Simulation summary

| compound | symmetry | case | theory | remark | result |
|---|---|---|---|---|---|
| CuPt-ordered InGaAs2 | - | (11-20) surface, 10.4 Å slab | r2SCAN+D4 | doubtful: it includes the strain energy of another functional's geometry | surface formation energy 0.7 J m⁻² |
| W2TeSSe2 | Pm | - | r2SCAN+rVV10 | - | ΔEf -0.5 eV per atom |
| Mg2ZnPd | Fm-3m | (110) surface, 4.6 Å slab | rev-vdW-DF2 | - | work function φ 3.8 eV |
| InGaAl2O6 | R3 | neutral In vacancy, 40-atom host supercell | DFT-PBE | - | calculated maximum gap around the Fermi energy 2.741 eV; calculated gap between the highest occupied and lowest unoccupied levels 0.000 eV |
| Fe2Sc3InS8 | R-3m | - | DFT-PBE | doubtful | electronic density of states near the Fermi level (within about 0.4 eV) 0.428 states/eV per atom; spin polarization near the Fermi level -96.85 % |
| 15R-silicon carbide | - | Si-site Al (site 1 of 5), 1 out of 20 | DFT-PBEsol | - | unit cell dimension a 3.084 angstrom; lattice constant c 38.00 angstrom; mean dopant–neighbour distance over the 4 closest atoms 1.977 angstrom; ΔV_atom/V_atom 0.809 % |
| TiNbAlC | P-6m2 | (11-20) surface, 4.6 Å film | DFT-r2SCAN | doubtful: it includes the strain energy of another functional's geometry | surface formation energy 2.6 J m⁻² |
| Sn2S3Se | Imm2 | (110) surface, 15.7 Å slab | PBE+D3(BJ) | - | electron affinity 5.3 eV |
| Co4Cu | Immm | (001) surface, 18.2 Å slab | DFT-PBE | - | magnetic moment 1.3 Bohr magnetons per atom |
| Ni5Al3 | Cmmm | under -2% of biaxial strain in the (001) plane ({110} on the underlying tetragonal axes) | DFT (LDA) | - | electronic density of states near the Fermi level (within about 0.4 eV) 0.430 states/eV per atom |
| Li4Sc2BiSbS8 | P-1 | - | MACE-MPA-0 (machine-learned potential) | - | compression modulus 48 GPa |
| FeI2 (iron(II) iodide) | P-3m1 | neutral I vacancy, 24-atom host supercell | rev-vdW-DF2 | - | electronic density of states near the Fermi level (within about 0.4 eV) 0.783 states/eV per atom; spin polarization near the Fermi level -31.47 %; total spin moment per cell 0.809 μB; highest spin moment of any atom 3.347 μB |